Relaxed structures from a DFT study of the gas-phase reaction Ru(C2H5)Cp(CO)2 + SiH3NHSiH3 → Ru(N(SiH3)2)Cp(CO)2 + C2H6; second reactant: a molecular model of an imide bridge, surface modeled: silicon nitride

They can include metastable forms and fragments. Learned potentials proposed many of the starting structures.

A free molecule (7 C, 11 H, 1 N, 2 O, 1 Ru and 2 Si atoms, singlet), relaxed in ωB97X-D3(BJ):
24
pbc="F F F"
Ru -0.407 0.719 0.124
C -1.005 -0.576 1.848
H -1.752 -1.366 1.794
C 0.393 -0.734 1.648
H 0.884 -1.652 1.329
C 1.034 0.525 1.82
H 2.103 0.714 1.745
C 0.011 1.484 2.157
H 0.171 2.539 2.374
C -1.239 0.81 2.172
H -2.204 1.259 2.407
C 0.263 2.227 -0.786
O 0.647 3.183 -1.279
C -2.066 0.923 -0.751
O -3.101 1.098 -1.201
Si -0.677 -1.872 -1.737
H -0.019 -2.789 -2.711
H -1.035 -2.696 -0.535
H -1.984 -1.438 -2.312
N 0.324 -0.555 -1.372
Si 1.997 -0.473 -1.624
H 2.427 -1.441 -2.674
H 2.805 -0.781 -0.398
H 2.43 0.893 -2.037
